First-principles data

Formula, Space group, System, Functional, Remark, Specific surface energy [J/m^2]
ZnCaPH, "P63mc, no. 186", "(11-20) face, film 6.0 angstroms in thickness", HISS, doubtful: it includes the strain energy of another functional's geometry, 0.81
intermetallic Pt2Pd7, "P-31m, no. 162", "(11-20) face, film 9.5 angstroms in thickness", MACE-MPA-0 (machine-learned potential), -, 1.67
intermetallic Zr6PdIn, "I4/mmm, no. 139", "(100) face, film 8.8 angstroms in thickness", r²SCAN, -, 1.57
intermetallic ScNiAl2, "Cmcm, no. 63", "(001) face, film 6.6 angstroms in thickness", r2SCAN+rVV10, -, 2.25
intermetallic Sr2Ag, "C2/m, no. 12", "(010) face, film 8.6 angstroms in thickness", PBEsol, -, 0.55
Sc3CP, "Cmcm, no. 63", "(110) face, film 10.0 angstroms in thickness", optPBE-vdW, doubtful: it includes the strain energy of another functional's geometry, 1.76
intermetallic HfPt2, "I4/mmm, no. 139", "(001) face, film 13.0 angstroms in thickness", HSE06, doubtful: it includes the strain energy of another functional's geometry, 1.73
KCaBiI6 (potassium calcium bismuth iodide), "P312, no. 149", "(11-20) face, film 11.8 angstroms in thickness", PBEsol, -, 0.19